compound	system	theory	remark	intensity-weighted mean harmonic frequency [cm-1]
SiO2(101) (α-cristobalite, 4.9 single silanols/nm²)	band of the rock of CH3 bonded to C (the lower in wavenumber of 2 such; 2 modes per cell) at the reacting site after the step O-H* + Hf(MeCp)2Me(OMe) → O-Hf(MeCp)2Me* + MeOH, in-plane cell area of 1.6 nm²	rev-vdW-DF2	such values missed their lab check in r2SCAN+rVV10; the product may have lower forms	963